DFT results

| formula | case | theory | remark | Fermi level, counted upwards from the conduction band minimum, at which the ion takes two electrons and parts into a neutral O vacancy and a distant ion (charge +1) [eV] |
|---|---|---|---|---|
| F_O in a-InGaZnO₄ (cooling rate 3 K/ps) | on O site, pre-defect bond distances to Ga/Zn/In = 1.87/2.06/2.12 Å | HSE06 (relaxed in HSE06) | a learned potential made the glass; not checked against measurements; one site in one model; includes a lasting rearrangement of the glass | 0.47 |
| substitutional F on the O site in amorphous In-Ga-O (In:Ga = 1:2) | nearest neighbors of the original O atom: Ga (1.85 Å), In (2.12 Å), In (2.19 Å), Ga (2.21 Å) | HSE06 (relaxed in HSE06) | a learned potential made the glass; not checked against measurements; one site in one model | 0.27 |
| substitutional Cl on the O site in amorphous In-Zn-O (In:Zn = 1:1) | nearest neighbors of the original O atom: Zn (1.96 Å), In (2.09 Å), In (2.14 Å), Zn (2.22 Å) | HISS | a learned potential made the glass; not checked against measurements; one site in one model | 0.54 |
| F on O's site in amorphous In-Ga-Zn oxide (In:Ga:Zn = 1:4:1) | at an O site originally bonded to Ga at 1.83 Å, Ga at 1.87 Å, Ga at 1.97 Å | HSE06 (relaxed in HSE06) | a learned potential made the glass; not checked against measurements; one site in one model | 0.38 |